Computed values

When LaIrC2 (Amm2, no. 38) is calculated with DFT (r2SCAN), the electrons per atom (filled shells, La 5d) is 1.8, the band centre from the Fermi level (filled shells, La 5d) is -3.65 eV, the electrons per atom (filled shells, La 4f) is 0.2, the band centre from the Fermi level (filled shells, La 4f) is -2.25 eV, the electrons per atom (filled shells, Ir 5d) is 7.7 and the band centre from the Fermi level (filled shells, Ir 5d) is -3.03 eV.

We ran DFT (r2SCAN) on AlPO4 (I-4) and found that its bulk over shear modulus is 0.90, its longitudinal sound speed is 4.91 km/s, its transverse sound speed is 3.28 km/s, its mean sound speed is 3.58 km/s, its Debye temperature is 429 K and its minimum lattice thermal conductivity is 1.0 W/(m K). As measured, AlPO4 (α-quartz type, P3121) has a longitudinal speed of sound of 5.29 km/s (298 K, Hill average from single-crystal constants, ultrasonic pulse), a transverse speed of sound of 3.55 km/s (298 K, Hill average from single-crystal constants, ultrasonic pulse) and a Debye temperature of 492.5 K (298 K, from elastic constants, ultrasonic pulse).

We ran r2SCAN+rVV10 on C18H20N6O6 (P-1, no. 2) and found that its electron mass (at 17° from [1−10]) is 4.4 m_e, its electron mass (at 12° from [101]) is 5.5 m_e and its electron mass (at 5° from [11−1]) is 14 m_e.

When KAg2NpBr8 (P-1, no. 2) is calculated with r2SCAN+U, the states at the Fermi level per eV per atom of its element (Ag 4d) is 0.26, the states at the Fermi level per eV per atom of its element (Np 6d) is 0.007, the states at the Fermi level per eV per atom of its element (Np 5f) is 0.032 and the states at the Fermi level per eV per atom of its element (Br 4p) is 0.16.

When CsCoScCl6 (C2) is calculated with r2SCAN+U+rVV10, the field gradient Vzz (Cs) is -7.83 ×10²¹ V/m², the field gradient's asymmetry (Cs) is 0.00, the quadrupole coupling size (Cs) is 0.649 MHz, the highest NQR line (Cs) is 0.139 MHz, the field gradient Vzz (Co) is 8.20 ×10²¹ V/m² and the field gradient's asymmetry (Co) is 0.19.

When Sn3GeSe4 (P2/c) is calculated with r2SCAN+rVV10, the volume is 26.1 Å³/atom.

We ran DFT (r2SCAN) on CuZnAs2O7 (P21/c, no. 14) and found that its nearest neighbours (As–O) is 1.65 Å, its nearest neighbours (Cu–O) is 1.92 Å and its nearest neighbours (Zn–O) is 2.00 Å.

When K2RuTe3O12 (R-3m) is calculated with r2SCAN shifted to the HSE06 gap, the refractive index at long wavelengths is 2.03, the electronic permittivity is 4.13, the refractive index at 589 nm is 2.16, the birefringence at long wavelengths is 0.174, the birefringence at 589 nm is 0.289 and the onset of direct absorption at 1 per μm is 2.37 eV.

When Hf3Zr3GaBi2 (P-62m, no. 189) is calculated with DFT (r2SCAN), the mean interband ε2 from 800 to 2500 nm is 33.

When Y2V4Si3C3 (C2/c, no. 15) is calculated with DFT (r2SCAN), the volume is 13.2 Å³/atom.

When CaPb2S3 (Immm, no. 71) is calculated with r2SCAN+rVV10, the mean electron effective mass is 0.33 m_e.

We ran r2SCAN+U on Li3CuFe3O8 (R-3m) and found that its volume is 9.6 Å³/atom.